* Al₃IrZr₂ (R3̄m): r²SCAN density 7.41 g/cm^3, energy above the convex hull of competing phases 20 meV per atom, cohesive energy 5.71 eV atom⁻¹, D(E_F) 0.51 per eV per atom
* PdNa₂H₄ (I4/mmm): r²SCAN density 2.87 g/cm^3, energy above the convex hull of competing phases -20 meV per atom, cohesive energy 2.54 eV atom⁻¹
* M-TaErO₄: r²SCAN density 9.54 g/cm^3, energy above the convex hull of competing phases -66 meV per atom
* CuNiTi (I4mm): r²SCAN density 7.46 g/cm^3, energy above the convex hull of competing phases -23 meV per atom, cohesive energy 4.72 eV atom⁻¹, D(E_F) 0.43 per eV per atom
* Bi6SbO12 (R-3): r²SCAN density 8.98 g/cm^3, energy above the convex hull of competing phases 56 meV per atom, cohesive energy 3.93 eV atom⁻¹, D(E_F) 0.49 per eV per atom
* Ba2ZnO3 (Pnma): r²SCAN density 6.26 g/cm^3, energy above the convex hull of competing phases 26 meV per atom, cohesive energy 4.77 eV atom⁻¹
* TiAsTe (Immm): r2SCAN+rVV10 density 6.92 g/cm^3, energy above the convex hull of competing phases -14 meV per atom, cohesive energy 4.29 eV atom⁻¹, D(E_F) 0.11 per eV per atom
* zincblende MgSe: r²SCAN density 3.26 g/cm^3, cohesive energy 3.59 eV atom⁻¹; vs lab value: MgSe (phase not stated): cohesive energy = 662 kJ/mol (heats of formation); MgSe (rock salt, Fm-3m): density = 4.21 g/cm³
* NiCeBC (P4/nmm): r²SCAN density 7.31 g/cm^3, energy above the convex hull of competing phases -6 meV per atom, cohesive energy 6.11 eV atom⁻¹, D(E_F) 0.95 per eV per atom
* Mn₂Na₂S₃ (C2/c): r²SCAN density 2.83 g/cm^3, energy above the convex hull of competing phases -22 meV per atom, cohesive energy 3.74 eV atom⁻¹
* Zn5O2(AsO4)2 (P-1): r2SCAN+U+rVV10 density 5.61 g/cm^3, energy above the convex hull of competing phases 39 meV per atom
* Ni₂Sc₆Si (Immm): r²SCAN density 3.97 g/cm^3, energy above the convex hull of competing phases 39 meV per atom, cohesive energy 4.66 eV atom⁻¹, D(E_F) 0.68 per eV per atom
* AlCeSi₂ (P3̄m1): r²SCAN density 4.44 g/cm^3, energy above the convex hull of competing phases -6 meV per atom, cohesive energy 4.75 eV atom⁻¹, D(E_F) 0.40 per eV per atom
* Bi₃Te₄ (R3̄m): r2SCAN+rVV10 density 7.83 g/cm^3, energy above the convex hull of competing phases 68 meV per atom, cohesive energy 2.71 eV atom⁻¹, D(E_F) 0.47 per eV per atom
* Sn₃Ca₂O₈ (C2/m): r²SCAN density 5.20 g/cm^3, energy above the convex hull of competing phases 17 meV per atom, cohesive energy 5.16 eV atom⁻¹
* L12 AuCu₃: r²SCAN density 12.38 g/cm^3, energy above the convex hull of competing phases -11 meV per atom, cohesive energy 3.81 eV atom⁻¹, D(E_F) 0.26 per eV per atom
* Mn₄SrO₈ (C2/m): r2SCAN+U density 3.99 g/cm^3, energy above the convex hull of competing phases 28 meV per atom
* CaPtGa (Pnma), no spin: r²SCAN density 8.52 g/cm^3, cohesive energy 4.52 eV atom⁻¹, D(E_F) 0.547 per eV per atom
* NaSbSe₂ (R3̄m): r²SCAN density 4.86 g/cm^3, energy above the convex hull of competing phases 33 meV per atom, cohesive energy 2.89 eV atom⁻¹; vs lab value: NaSbSe2 (β, NaCl type, high-temperature modification, Fm-3m): density = 4.68 g/cm³ (directly measured, not X-ray density)
* Co₂P₂O₇ (P2₁/c): r2SCAN+U density 4.09 g/cm^3, energy above the convex hull of competing phases -15 meV per atom
* CuLa₂S₄ (P2₁/c): r2SCAN+rVV10 density 5.09 g/cm^3, energy above the convex hull of competing phases 1 meV per atom, cohesive energy 5.46 eV atom⁻¹
* Ru₆NiTa₅ (Immm): r²SCAN density 14.28 g/cm^3, energy above the convex hull of competing phases 45 meV per atom, cohesive energy 7.21 eV atom⁻¹, D(E_F) 0.52 per eV per atom
* chalcopyrite-type ZnGeP₂: r2SCAN+rVV10 density 4.21 g/cm^3, energy above the convex hull of competing phases -46 meV per atom, cohesive energy 3.49 eV atom⁻¹; vs lab value: density = 4.175 g/cm³ (chalcopyrite)
* Mg7Pt2Au2 (Imm2): r²SCAN density 7.93 g/cm^3, energy above the convex hull of competing phases 14 meV per atom, cohesive energy 3.39 eV atom⁻¹, D(E_F) 0.30 per eV per atom
* SbPO₂F₆ (P1̄): r2SCAN+rVV10 density 3.65 g/cm^3, energy above the convex hull of competing phases -27 meV per atom, cohesive energy 4.24 eV atom⁻¹
* Ge(TeO3)2 (P21/c): r²SCAN density 5.10 g/cm^3, energy above the convex hull of competing phases -13 meV per atom, cohesive energy 4.15 eV atom⁻¹
* MnCo2Sn3 (Cmmm): r²SCAN density 8.19 g/cm^3, energy above the convex hull of competing phases 83 meV per atom, cohesive energy 3.75 eV atom⁻¹, D(E_F) 0.32 per eV per atom
* Co₂ZnO₅ (C2/m): GGA-PBEsol density 5.82 g/cm^3, energy above the convex hull of competing phases 124 meV per atom
* NbTi₂C₃ (P3̄m1): r²SCAN density 5.91 g/cm^3, energy above the convex hull of competing phases 10 meV per atom, cohesive energy 7.33 eV atom⁻¹, D(E_F) 0.26 per eV per atom
* CuCdF4 (I4/mcm): r2SCAN+U density 5.73 g/cm^3, energy above the convex hull of competing phases -9 meV per atom
* TaFeGe (Pnma): r²SCAN density 11.79 g/cm^3, energy above the convex hull of competing phases -19 meV per atom, cohesive energy 5.78 eV atom⁻¹, D(E_F) 0.44 per eV per atom
* M23C6-type Cr₂₁Mo₂C₆, treated as non-magnetic: r²SCAN density 7.63 g/cm^3, cohesive energy 4.39 eV atom⁻¹, D(E_F) 0.648 per eV per atom